{"formula": "gaseous Rh(PF3)4", "case": "name: tetrakis(trifluorophosphine)rhodium", "xc": "ωB97X-D3(BJ)", "Rh-P distance (center to ligand) [Å]": 2.212, "smallest P-Rh-P angle [degrees]": 98, "largest P-Rh-P angle [degrees]": 139}